Within rev-vdW-DF2, hexagonal GST-147 ((0001) biaxial strain, ε = +3%) is found to have a total energy per atom referenced to zero strain of 11.41 meV atom⁻¹ and a mean in-plane normal stress in the tension-positive convention of 1.902 GPa.
Within PET-OMat-S (machine-learned potential), WIr3O8 in P2/m is found to have a lowest zone-center optical phonon frequency (negative if imaginary) of 97.98 cm^-1.